Computed values

formula & space group & theory & electron effective mass m* [m_e] \\
\hline
Ca(O2)Br & C2/m & r2SCAN & 3.50 \\
elpasolite Cs2NaEuCl6 & - & r2SCAN+rVV10 & 6.30 \\
TiCrFeAl & F-43m & r2SCAN & 1.20 \\
CaLaO2(O2) & Cm & r2SCAN & 3.00 \\
Cs3Sc3ZrS8 & R-3m & r2SCAN+rVV10 & 0.65 \\
KAlTe2 & C2/c & r2SCAN+rVV10 & 0.55 \\
Cs2K2ZnBi2 & R-3m & r2SCAN+rVV10 & 0.24 \\
C12H12O6P2Pb & C2/c & r2SCAN+rVV10 & 8.70 \\
anticotunnite Li2O & - & r2SCAN & 0.82 \\
ZnV2O6 & Pbcn & r2SCAN & 4.70 \\
Ca2CoTaO6 & P21/m & r2SCAN+U & 25.00 \\
Cs3HBr2 & P-3m1 & r2SCAN+rVV10 & 0.51 \\
K3LaTe2O9 & P63/mmc & r2SCAN & 0.65 \\
K2PbAs2O7 & R32 & r2SCAN & 0.53 \\
Rb3AsO3S & P21/m & r2SCAN & 0.45 \\
Au3VTe4 & P-43m & r2SCAN+rVV10 & 1.90 \\
Ca2BiF & P4/nmm & r2SCAN & 0.94 \\
NaTl2Rh3F12 & R-3m & r2SCAN & 3.90 \\
LiScCl4 & P2/m & r2SCAN+rVV10 & 1.90 \\
BaAs2F8 & C2/m & r2SCAN+rVV10 & 1.80 \\
NaBiTe2 & R-3m & r2SCAN+rVV10 & 0.19 \\
MgMnP4O12 & C2/c & r2SCAN+U & 0.53 \\
Na3Ca2ReO6 & C2/m & r2SCAN & 22.00 \\
Li4FePo3O12 & P2 & r2SCAN & 7.60 \\
NaLaTeS & R-3m & r2SCAN+rVV10 & 1.50 \\
Cs2RbFe(CN)6 & P21/c & r2SCAN & 31.00 \\
CaV3O5 & P21/m & r2SCAN+U & 2.60 \\
Sc2O2BrCl & Pmm2 & r2SCAN+rVV10 & 1.90 \\
LaInGeSe4 & P21 & r2SCAN+rVV10 & 0.57 \\
RbBiSeS & R3m & r2SCAN+rVV10 & 0.25 \\
Bi4MgO9 & P2/c & r2SCAN & 0.98 \\
PmNpO4 & P4/mbm & r2SCAN & 4.00 \\